Relaxed structures from a DFT study of interstitial H near the interface of SiO2 on the polar faces of Al0.25Ga0.75N

They can include metastable forms and reference structures, such as a clean host or a free molecule. Learned potentials proposed many of the starting structures, and made any amorphous part.

A periodic cell (Al20Ga59H7N75O73Si33, charge -1), relaxed in r2SCAN:
267
Lattice="11.4786 0 0 -0.4415 11.4701 0 0.8757 -0.6175 24.9292" pbc="T T T"
N 2.277 8.828 0.422
N 8.476 7.171 0.491
N 4.609 11.051 0.563
N 9.383 4.149 0.67
N 6.223 4.887 0.741
N 3.281 5.704 0.704
N 0.133 6.438 0.683
N 5.408 7.921 0.669
N 1.854 0.406 0.842
N 7.205 1.903 0.848
N 1.015 3.391 0.828
N 10.734 9.556 0.823
N 7.775 10.31 0.821
N 10.35 1.122 0.908
N 4.115 2.691 0.936
Ga 1.899 7.013 1.247
Ga 10.275 7.709 1.236
Ga 4.076 9.288 1.203
Ga 6.784 0.08 1.325
Ga 3.725 0.841 1.29
Ga 11.134 4.692 1.331
Ga 8.012 5.399 1.257
Ga 7.197 8.508 1.312
Al 1.03 10.056 1.269
Al 0.57 1.653 1.436
Ga 8.993 2.385 1.397
Ga 2.768 3.963 1.425
Al 5 6.169 1.377
Al 9.47 10.844 1.434
Ga 5.888 3.162 1.502
N 8.01 5.447 3.239
N 1.948 6.984 3.214
N 10.254 7.721 3.209
N 4.084 9.22 3.186
N 1.084 9.975 3.17
N 6.777 0.09 3.262
N 3.708 0.845 3.252
N 0.596 1.652 3.289
N 8.954 2.405 3.335
N 11.146 4.686 3.271
N 4.984 6.218 3.275
N 7.131 8.483 3.255
N 9.435 10.788 3.301
N 5.884 3.202 3.41
N 2.79 3.983 3.354
Ga 1.923 0.33 3.848
Al 2.357 8.731 3.845
Ga 10.305 1.122 3.921
Ga 1.009 3.432 3.939
Ga 9.37 4.207 3.921
Al 6.292 4.974 3.926
Al 3.24 5.736 3.905
Ga 0.143 6.476 3.868
Ga 8.491 7.224 3.895
Al 5.387 7.997 3.885
Ga 10.781 9.502 3.88
Ga 7.647 10.273 3.912
Ga 4.572 11.018 3.881
Ga 7.191 1.87 3.96
Ga 4.098 2.628 3.961
N 2.36 8.637 5.718
N 1.871 0.383 5.761
N 6.293 4.975 5.82
N 3.212 5.725 5.807
N 0.152 6.437 5.84
N 8.493 7.25 5.845
N 5.353 8.058 5.796
N 10.795 9.518 5.823
N 4.668 11.029 5.8
N 10.285 1.117 5.853
N 7.18 1.851 5.894
N 4.087 2.605 5.896
N 0.968 3.454 5.869
N 9.416 4.217 5.866
N 7.627 10.305 5.865
Ga 0.584 1.63 6.444
Al 11.156 4.696 6.448
Al 1.902 6.956 6.399
Ga 10.287 7.753 6.444
Ga 9.435 10.771 6.436
Al 6.77 0.091 6.458
Ga 3.666 0.723 6.497
Ga 8.958 2.402 6.452
Ga 5.859 3.175 6.485
Ga 2.77 3.928 6.452
Ga 8.051 5.465 6.512
Ga 4.978 6.269 6.502
Ga 7.125 8.512 6.49
Al 4.012 9.35 6.484
Ga 1.158 10.043 6.471
H 2.82 10.468 7.106
N 11.162 4.664 8.336
N 1.911 6.961 8.318
N 6.734 0.102 8.364
N 0.622 1.579 8.397
N 8.955 2.383 8.374
N 5.847 3.222 8.448
N 2.792 3.919 8.397
N 10.245 7.75 8.395
N 4.195 9.185 8.429
N 9.399 10.769 8.377
N 3.657 0.912 8.481
N 8.014 5.433 8.469
N 5.045 6.229 8.509
N 7.12 8.468 8.464
N 0.992 10.07 8.479
Ga 0.102 6.463 8.931
Ga 2.37 8.766 8.915
Al 1.925 0.362 9.009
Ga 10.286 1.097 8.961
Ga 7.184 1.897 9.017
Al 4.101 2.684 8.954
Ga 1.015 3.388 9.024
Ga 9.396 4.161 9.018
Ga 3.254 5.686 9.031
Ga 7.622 10.276 8.991
Ga 4.534 11.021 9.016
Al 6.303 4.938 9.136
Ga 8.493 7.227 9.098
Ga 10.713 9.518 9.05
Al 5.422 7.982 9.174
N 4.069 2.725 10.807
N 10.279 1.116 10.873
N 9.416 4.099 10.935
N 0.132 6.486 10.86
N 2.331 8.686 10.877
N 7.655 10.285 10.915
N 1.939 0.381 10.969
N 7.24 1.904 10.97
N 0.979 3.309 10.974
N 3.185 5.72 11.035
N 8.513 7.229 11.047
N 4.511 11.011 11.019
N 6.305 4.921 11.107
N 10.75 9.558 11.059
Al 1.852 6.948 11.193
N 5.334 8.062 11.172
Ga 3.751 0.966 11.405
Ga 1.09 10.038 11.42
Ga 6.761 0.111 11.528
Al 0.525 1.549 11.545
Ga 11.184 4.67 11.511
Ga 9.389 10.832 11.52
Al 8.999 2.363 11.552
Ga 5.813 3.074 11.601
Ga 2.729 3.887 11.672
Ga 8.148 5.4 11.677
Ga 10.299 7.725 11.741
Ga 7.203 8.532 11.691
Al 3.929 9.323 11.695
Ga 4.966 6.206 11.812
O 5.163 2.032 13.072
O 11.717 1.007 13.177
H 2.764 3.774 13.193
O 2.844 9.669 13.167
O 6.937 -0.1 13.297
O 9.289 2.142 13.252
O 11.403 5.132 13.254
H 10.529 7.834 13.251
O 8.712 5.271 13.395
O 7.567 8.904 13.456
O 5.002 6.035 13.645
O 9.104 11.048 13.711
Si 10.297 1.1 13.948
Si 7.532 10.402 14.031
Si 10.108 5.237 14.194
Si 5.279 2.282 14.674
Si 3.099 9.257 14.742
O 6.438 3.435 14.841
O 3.326 7.671 14.784
Si 4.196 6.325 15.009
O 4.476 10.016 15.044
O 3.793 2.685 15.187
O 10.2 4 15.233
O 10.139 6.544 15.194
O 3.051 5.195 15.278
O 10.633 1.456 15.492
O 5.699 1.024 15.591
O 7.017 10.49 15.573
O 1.203 3.203 15.691
Si 2.739 3.713 15.844
O 1.92 9.566 15.825
Si 5.477 10.93 15.908
Si 11.111 2.94 16.01
O 7.822 5.562 15.96
Si 7.192 4.049 16.138
Si 9.009 6.659 16.326
O 5.137 6.515 16.359
O 8.68 8.254 16.56
O 10.941 9.681 16.679
O 8.209 2.97 16.788
O 6.016 4.226 17.247
Si 1.002 9.411 17.165
O 3.015 3.758 17.418
Si 9.5 9.393 17.392
O 5.055 10.607 17.424
O 10.699 3.049 17.587
Si 5.658 5.735 17.713
O 8.615 10.726 17.7
O 9.541 6.182 17.783
O 1.094 7.951 17.92
Si 9.154 2.948 18.116
O 1.481 10.551 18.239
O 6.983 6.268 18.54
Si 3.168 4.614 18.758
O 4.434 5.632 18.753
O 8.994 1.578 18.937
O 9.92 8.902 18.884
Si 5.449 -0.421 18.971
Si 8.527 0.043 19.042
O 1.87 5.559 18.952
Si 8.499 5.772 18.959
O 4.52 0.907 19.133
O 8.665 4.159 19.095
O 6.955 0.01 19.303
Si 1.421 7.078 19.275
Si 1.729 -0.357 19.761
O 3.415 3.453 19.842
O 4.509 9.743 19.817
O 2.124 1.198 19.957
O 2.646 7.837 20.004
Si 3.608 1.871 20.089
Si 10.016 9.829 20.222
O 11.236 10.875 20.186
O 8.963 6.494 20.322
O 11.632 6.866 20.288
O 8.712 10.76 20.335
Si 3.312 9.123 20.727
O 2.198 10.293 20.811
Si 10.252 7.112 21.09
O 10.143 8.706 21.354
O 4.353 1.9 21.514
O 5.779 -0.269 22.083
O 3.656 8.66 22.25
Si 5.251 1.148 22.602
O 10.141 6.447 22.596
O 6.161 8.617 23.131
O 5.339 4.158 23.224
O 1.552 7.302 23.208
O 11.481 4.248 23.265
O 2.745 4.7 23.325
O 6.454 1.92 23.369
O 10.184 1.905 23.36
O 8.772 4.092 23.361
O 7.407 6.242 23.385
O 8.195 -0.578 23.549
O 1.535 0.872 23.468
O 4.688 6.586 23.516
O 8.743 8.319 23.538
Si 2.685 8.375 23.542
Ga 6.01 10.35 23.521
O 1.985 9.858 23.641
O 10.328 10.346 23.583
O 4.118 0.644 23.725
Ga 7.013 3.709 23.73
Ga 1.175 5.564 23.666
Si 8.961 6.736 23.681
Si 10.199 3.449 23.784
Si 4.198 5.059 23.836
Si 6.152 7.221 23.824
Ga 11.269 0.585 23.865
Si 2.7 -0.063 24.016
Si 8.862 9.846 23.982
H 1.925 2.773 24.732
H 11.55 9.028 24.732
H 8.039 1.269 24.752
H 5.084 2.129 24.854

A periodic cell (Al20Ga59H7N75O73Si33, charge -1), relaxed in r2SCAN:
267
Lattice="11.4786 0 0 -0.4415 11.4701 0 0.8757 -0.6175 24.9292" pbc="T T T"
N 2.289 8.835 0.425
N 8.493 7.168 0.483
N 4.619 11.057 0.571
N 9.397 4.152 0.68
N 6.238 4.883 0.733
N 3.29 5.705 0.697
N 0.154 6.439 0.69
N 5.42 7.926 0.667
N 1.873 0.417 0.848
N 1.019 3.388 0.833
N 10.74 9.559 0.827
N 7.778 10.329 0.826
N 10.366 1.128 0.921
N 7.218 1.897 0.868
N 4.135 2.68 0.939
Ga 10.293 7.706 1.24
Ga 4.088 9.293 1.206
Ga 3.74 0.836 1.318
Ga 11.149 4.699 1.348
Ga 8.023 5.401 1.262
Ga 1.915 7.022 1.257
Ga 7.222 8.514 1.292
Al 1.038 10.067 1.263
Ga 6.781 0.078 1.36
Ga 9.006 2.389 1.412
Ga 2.78 3.955 1.402
Al 5.015 6.165 1.363
Al 9.476 10.851 1.436
Al 0.586 1.652 1.457
Ga 5.904 3.167 1.507
N 8.025 5.448 3.244
N 1.973 7.009 3.226
N 10.282 7.716 3.213
N 7.175 8.485 3.226
N 4.101 9.219 3.19
N 1.082 9.993 3.166
N 6.761 0.082 3.305
N 3.724 0.839 3.284
N 0.617 1.642 3.315
N 2.799 3.972 3.324
N 11.166 4.696 3.289
N 5.002 6.213 3.251
N 9.436 10.797 3.304
N 8.966 2.406 3.352
N 5.902 3.208 3.415
Al 5.436 7.988 3.834
Ga 1.941 0.325 3.877
Ga 10.317 1.123 3.935
Ga 4.114 2.643 3.948
Ga 1.027 3.434 3.946
Ga 9.387 4.214 3.935
Al 6.303 4.984 3.942
Al 3.254 5.726 3.878
Ga 0.184 6.486 3.906
Ga 8.518 7.222 3.895
Al 2.364 8.768 3.851
Ga 10.776 9.502 3.862
Ga 7.654 10.271 3.919
Ga 4.561 10.993 3.946
Ga 7.198 1.871 3.978
N 3.21 5.669 5.741
N 5.494 8.047 5.701
N 2.337 8.796 5.73
N 1.925 0.355 5.821
N 6.299 4.994 5.834
N 8.546 7.244 5.846
N 10.754 9.521 5.808
N 10.308 1.117 5.867
N 7.177 1.836 5.911
N 4.112 2.621 5.886
N 0.979 3.438 5.875
N 9.44 4.224 5.879
N 0.236 6.464 5.875
N 7.624 10.321 5.873
N 4.582 10.953 5.906
Ga 2.775 3.936 6.442
Ga 1.042 10.04 6.432
Ga 9.421 10.786 6.45
Al 6.741 0.072 6.487
Ga 3.704 0.807 6.48
Ga 0.607 1.627 6.471
Ga 8.97 2.405 6.458
Ga 5.885 3.205 6.491
Al 11.193 4.715 6.457
Ga 8.058 5.471 6.519
Ga 4.923 6.33 6.523
Al 2.07 7.021 6.472
Ga 10.332 7.735 6.456
Ga 7.191 8.508 6.479
Al 4.106 9.11 6.489
H 3.674 7.512 7.107
N 11.175 4.662 8.345
N 6.762 0.115 8.387
N 3.666 0.894 8.443
N 0.644 1.58 8.419
N 8.974 2.387 8.38
N 2.809 3.921 8.389
N 1.882 6.948 8.407
N 10.263 7.773 8.409
N 4.191 9.28 8.432
N 1.064 10.093 8.413
N 9.434 10.771 8.392
N 5.864 3.224 8.454
N 8.038 5.442 8.48
N 7.127 8.483 8.459
N 5.086 6.229 8.559
Al 4.113 2.681 8.943
Ga 2.39 8.763 8.922
Al 1.951 0.367 9.036
Ga 10.306 1.107 8.972
Ga 7.206 1.91 9.024
Ga 1.033 3.397 9.035
Ga 9.414 4.166 9.024
Ga 3.285 5.686 9.04
Ga 0.087 6.458 8.956
Ga 7.649 10.281 9
Ga 4.563 11.062 9.044
Ga 8.503 7.244 9.104
Ga 10.777 9.534 9.061
Al 6.327 4.944 9.151
Al 5.416 8.01 9.166
N 4.083 2.73 10.789
N 10.297 1.123 10.883
N 9.43 4.103 10.943
N 0.128 6.487 10.888
N 2.353 8.696 10.867
N 7.684 10.292 10.926
N 1.978 0.388 10.994
N 7.255 1.916 10.981
N 0.991 3.312 10.986
N 3.198 5.719 11.039
N 4.531 11.036 11.047
N 6.319 4.926 11.123
Al 1.864 6.953 11.132
N 8.525 7.245 11.054
N 10.819 9.575 11.072
N 5.34 8.083 11.171
Ga 6.79 0.12 11.536
Ga 3.786 1 11.488
Ga 11.196 4.673 11.53
Ga 9.428 10.83 11.511
Al 0.547 1.545 11.56
Al 9.017 2.37 11.564
Ga 5.821 3.082 11.589
Ga 1.165 10.05 11.559
Ga 2.744 3.895 11.666
Ga 8.16 5.409 11.673
Ga 10.319 7.74 11.75
Ga 7.212 8.541 11.698
Al 3.938 9.341 11.666
Ga 4.971 6.216 11.805
O 5.096 2.003 13.053
O 2.689 9.748 13.125
O 11.721 0.972 13.186
H 2.786 3.761 13.185
O 6.962 -0.048 13.309
O 9.31 2.137 13.26
O 11.399 5.116 13.279
H 10.511 7.87 13.265
O 8.702 5.273 13.394
O 7.533 8.922 13.468
O 4.989 6.05 13.642
O 9.101 11.041 13.767
Si 10.302 1.086 13.964
Si 7.518 10.418 14.05
Si 10.093 5.239 14.199
Si 5.227 2.29 14.656
O 3.289 7.715 14.674
Si 3.018 9.297 14.692
O 6.399 3.435 14.792
O 4.403 10.074 14.925
Si 4.151 6.369 14.977
O 3.751 2.726 15.166
O 10.154 4.01 15.247
O 10.117 6.554 15.189
O 3.005 5.243 15.262
O 10.636 1.465 15.503
O 5.64 1.04 15.585
O 6.938 10.482 15.576
O 1.164 3.245 15.692
Si 2.7 3.757 15.828
O 1.894 9.576 15.828
O 7.77 5.595 15.918
Si 5.396 10.935 15.863
Si 11.077 2.958 16.018
Si 7.139 4.081 16.088
O 5.063 6.585 16.346
Si 8.967 6.675 16.3
O 8.649 8.273 16.531
O 10.923 9.68 16.655
O 8.148 3.008 16.761
O 5.944 4.274 17.174
Si 0.973 9.414 17.166
O 2.984 3.788 17.4
Si 9.477 9.406 17.36
O 4.911 10.578 17.358
O 10.642 3.062 17.59
O 8.611 10.754 17.646
Si 5.6 5.774 17.678
O 9.484 6.192 17.761
O 1.073 7.951 17.909
Si 9.087 2.972 18.093
O 1.44 10.552 18.246
O 6.929 6.292 18.507
O 4.393 5.65 18.737
Si 3.134 4.623 18.751
Si 5.378 -0.438 18.907
O 8.902 1.597 18.9
Si 8.441 5.791 18.936
O 9.886 8.922 18.857
Si 8.477 0.05 18.979
O 1.829 5.556 18.962
O 4.48 0.907 19.094
O 8.596 4.178 19.078
O 6.901 -0.037 19.186
Si 1.384 7.081 19.27
Si 1.689 -0.357 19.77
O 3.389 3.45 19.821
O 4.453 9.746 19.79
O 2.103 1.193 19.971
O 2.61 7.83 20.006
Si 3.589 1.869 20.073
Si 9.962 9.849 20.197
O 11.191 10.889 20.186
O 8.91 6.512 20.298
O 11.582 6.894 20.266
O 8.657 10.781 20.284
Si 3.275 9.121 20.721
O 2.149 10.28 20.817
Si 10.2 7.131 21.066
O 10.069 8.725 21.331
O 4.367 1.898 21.482
O 5.786 -0.268 22.076
O 3.647 8.663 22.237
Si 5.256 1.152 22.583
O 10.118 6.458 22.566
O 6.159 8.631 23.136
O 5.351 4.169 23.217
O 1.553 7.311 23.219
O 11.482 4.27 23.272
O 2.755 4.707 23.313
O 6.458 1.924 23.356
O 10.2 1.913 23.37
O 8.782 4.097 23.364
O 7.408 6.252 23.38
O 8.205 -0.567 23.538
O 1.544 0.876 23.473
O 4.691 6.597 23.514
Si 2.693 8.38 23.544
Ga 6.019 10.367 23.523
O 8.746 8.327 23.56
O 10.337 10.353 23.593
O 4.124 0.66 23.71
Ga 7.022 3.707 23.726
Ga 1.19 5.569 23.674
Si 8.963 6.74 23.677
O 2.001 9.866 23.655
Si 10.209 3.457 23.793
Si 4.207 5.067 23.83
Si 6.156 7.232 23.823
Ga 11.281 0.592 23.878
Si 2.715 -0.051 24.021
Si 8.867 9.859 23.987
H 1.909 2.759 24.737
H 11.55 9.029 24.736
H 8.055 1.25 24.772
H 5.114 2.095 24.856

A periodic cell (Al20Ga59H7N75O73Si33, charge -1), relaxed in r2SCAN:
267
Lattice="11.4786 0 0 -0.4415 11.4701 0 0.8757 -0.6175 24.9292" pbc="T T T"
N 2.286 8.834 0.432
N 8.491 7.172 0.49
N 4.621 11.05 0.565
N 9.399 4.155 0.667
N 6.239 4.888 0.728
N 3.291 5.714 0.705
N 0.153 6.44 0.697
N 5.423 7.923 0.671
N 1.874 0.406 0.848
N 7.228 1.897 0.844
N 1.023 3.383 0.834
N 10.75 9.56 0.846
N 7.787 10.318 0.826
N 10.378 1.119 0.917
N 4.126 2.691 0.928
Ga 10.289 7.708 1.24
Ga 4.088 9.285 1.205
Ga 6.792 0.078 1.337
Ga 3.742 0.84 1.297
Ga 11.149 4.692 1.338
Ga 8.026 5.399 1.259
Ga 1.915 7.025 1.265
Ga 7.215 8.514 1.314
Al 1.047 10.062 1.292
Ga 9.019 2.386 1.389
Ga 2.776 3.969 1.409
Al 5.018 6.164 1.372
Al 9.479 10.848 1.448
Al 0.595 1.645 1.462
Ga 5.907 3.16 1.482
N 8.027 5.444 3.242
N 1.964 7.009 3.246
N 10.268 7.72 3.214
N 4.096 9.2 3.189
N 1.098 9.984 3.204
N 6.771 0.085 3.273
N 3.728 0.847 3.256
N 0.635 1.636 3.32
N 8.996 2.407 3.318
N 2.792 4.003 3.33
N 11.166 4.689 3.277
N 5.004 6.203 3.27
N 7.153 8.486 3.258
N 9.433 10.793 3.315
N 5.909 3.196 3.383
Ga 1.969 0.33 3.904
Ga 10.33 1.121 3.936
Ga 7.228 1.872 3.937
Ga 4.111 2.656 3.918
Ga 1.028 3.433 3.946
Ga 9.39 4.207 3.925
Al 6.312 4.953 3.935
Al 3.255 5.743 3.903
Ga 0.158 6.479 3.877
Ga 8.504 7.22 3.901
Al 5.418 7.974 3.864
Al 2.376 8.754 3.879
Ga 10.775 9.504 3.874
Ga 7.64 10.286 3.948
Ga 4.569 10.998 3.89
N 1.985 0.345 5.844
N 7.287 1.86 5.835
N 4.056 2.7 5.822
N 6.316 4.929 5.827
N 3.22 5.763 5.805
N 5.413 7.988 5.775
N 2.386 8.719 5.805
N 10.766 9.516 5.819
N 4.579 10.905 5.806
N 10.346 1.105 5.867
N 0.977 3.445 5.876
N 9.447 4.227 5.869
N 0.178 6.449 5.851
N 8.51 7.245 5.852
N 7.582 10.34 5.898
Ga 9.011 2.401 6.445
Ga 2.765 3.965 6.443
Al 1.918 6.977 6.422
Al 4.134 9.217 6.431
Ga 1.064 10.043 6.448
Al 6.651 0.186 6.528
Ga 3.829 0.862 6.517
Ga 0.646 1.609 6.472
Ga 5.877 3.069 6.511
Al 11.177 4.696 6.456
Ga 8.058 5.448 6.516
Ga 5.016 6.21 6.498
Ga 10.292 7.743 6.456
Ga 7.16 8.525 6.496
Ga 9.402 10.785 6.451
H 5.453 1.328 7.12
N 11.181 4.655 8.345
N 1.927 6.946 8.331
N 6.796 0.058 8.445
N 0.635 1.568 8.422
N 8.971 2.376 8.375
N 2.81 3.903 8.39
N 10.273 7.755 8.408
N 4.178 9.219 8.359
N 1.057 10.072 8.421
N 9.442 10.754 8.395
N 3.625 0.859 8.506
N 5.869 3.245 8.49
N 8.038 5.434 8.477
N 5.058 6.238 8.505
N 7.135 8.461 8.47
Ga 0.113 6.45 8.94
Ga 2.383 8.751 8.908
Ga 10.298 1.095 8.973
Ga 7.196 1.893 9.03
Al 4.12 2.656 8.95
Ga 1.033 3.377 9.037
Ga 9.41 4.151 9.023
Ga 3.278 5.665 9.029
Ga 7.669 10.253 9.021
Ga 4.563 11.036 9.026
Al 1.923 0.345 9.051
Al 6.323 4.95 9.147
Ga 8.512 7.224 9.105
Al 5.421 7.999 9.147
Ga 10.775 9.519 9.063
N 4.079 2.715 10.799
N 10.294 1.107 10.887
N 9.432 4.09 10.943
N 0.152 6.474 10.868
N 2.361 8.674 10.852
N 7.699 10.267 10.948
N 1.957 0.361 11.008
N 7.256 1.901 10.988
N 0.992 3.294 10.991
N 3.205 5.706 11.026
N 4.529 11.002 11.033
N 6.317 4.926 11.117
N 8.536 7.227 11.055
N 10.822 9.556 11.074
Al 1.876 6.938 11.167
N 5.344 8.067 11.154
Ga 3.771 0.966 11.435
Ga 6.792 0.099 11.528
Ga 11.199 4.659 11.522
Ga 9.436 10.815 11.524
Al 0.539 1.528 11.571
Al 9.014 2.354 11.568
Ga 5.822 3.07 11.589
Ga 1.167 10.023 11.563
Ga 2.746 3.878 11.669
Ga 8.162 5.394 11.675
Ga 10.329 7.723 11.742
Ga 7.221 8.522 11.704
Al 3.942 9.317 11.663
Ga 4.975 6.205 11.806
O 5.125 2.012 13.059
O 2.682 9.709 13.118
O 11.707 0.956 13.197
H 2.784 3.785 13.191
O 6.943 -0.089 13.304
O 9.3 2.122 13.267
O 11.397 5.126 13.266
H 10.543 7.84 13.256
O 8.702 5.26 13.397
O 7.531 8.892 13.48
O 4.985 6.048 13.642
O 9.089 11.026 13.779
Si 10.289 1.073 13.975
Si 7.507 10.392 14.053
Si 10.096 5.235 14.196
Si 5.242 2.292 14.658
O 3.297 7.708 14.691
Si 3.013 9.288 14.695
O 6.407 3.442 14.805
O 4.384 10.087 14.924
Si 4.157 6.359 14.986
O 3.762 2.721 15.168
O 10.172 4.005 15.241
O 10.118 6.549 15.188
O 3.009 5.235 15.27
O 10.631 1.458 15.511
O 5.655 1.041 15.588
O 6.926 10.462 15.578
O 1.174 3.229 15.695
Si 2.709 3.745 15.833
O 1.883 9.566 15.824
O 7.776 5.591 15.926
Si 5.389 10.934 15.864
Si 11.085 2.95 16.019
Si 7.149 4.077 16.101
Si 8.972 6.672 16.303
O 5.073 6.57 16.352
O 8.649 8.268 16.531
O 10.92 9.675 16.658
O 8.163 3.004 16.764
O 5.959 4.265 17.194
Si 0.969 9.409 17.168
O 2.992 3.778 17.405
Si 9.473 9.402 17.361
O 4.903 10.577 17.358
O 10.652 3.06 17.593
O 8.608 10.75 17.646
Si 5.608 5.765 17.689
O 9.491 6.192 17.765
O 1.071 7.948 17.913
Si 9.098 2.968 18.098
O 1.441 10.549 18.243
O 6.936 6.289 18.516
O 4.397 5.643 18.744
Si 3.137 4.618 18.755
Si 5.376 -0.438 18.908
O 8.911 1.592 18.904
Si 8.45 5.788 18.941
O 9.88 8.916 18.858
Si 8.477 0.047 18.98
O 1.832 5.553 18.959
O 4.479 0.906 19.099
O 8.607 4.174 19.081
O 6.9 -0.035 19.183
Si 1.387 7.076 19.273
Si 1.686 -0.361 19.768
O 3.387 3.447 19.829
O 4.452 9.746 19.793
O 2.1 1.189 19.971
O 2.615 7.824 20.007
Si 3.585 1.865 20.079
Si 9.96 9.844 20.197
O 11.187 10.886 20.179
O 8.918 6.506 20.305
O 11.588 6.888 20.272
O 8.653 10.774 20.284
Si 3.275 9.117 20.722
O 2.144 10.272 20.815
Si 10.206 7.127 21.072
O 10.075 8.722 21.331
O 4.357 1.888 21.49
O 5.797 -0.27 22.071
O 3.647 8.662 22.24
Si 5.259 1.145 22.584
O 10.123 6.457 22.575
O 6.163 8.623 23.133
O 5.348 4.169 23.224
O 1.554 7.307 23.221
O 11.486 4.268 23.263
O 2.756 4.706 23.324
O 6.458 1.926 23.351
O 10.213 1.907 23.368
O 8.784 4.086 23.352
O 7.412 6.245 23.384
O 8.21 -0.575 23.544
O 1.555 0.875 23.469
O 4.693 6.598 23.519
Si 2.691 8.379 23.547
Ga 6.023 10.358 23.518
O 8.745 8.324 23.553
O 1.993 9.861 23.647
O 10.344 10.345 23.59
O 4.133 0.64 23.714
Ga 7.023 3.711 23.72
Ga 1.19 5.568 23.677
Si 8.965 6.74 23.682
Si 10.213 3.454 23.783
Si 4.208 5.07 23.837
Si 6.161 7.227 23.826
Ga 11.293 0.583 23.874
Si 2.716 -0.062 24.021
Si 8.875 9.852 23.988
H 8.069 1.25 24.748
H 1.918 2.748 24.738
H 5.09 2.12 24.845
H 11.571 9.039 24.754
